Simulation summary

DFT (r2SCAN) predicts that GaN(10-10) covered by Cd has an interface energy of 1.31 J/m².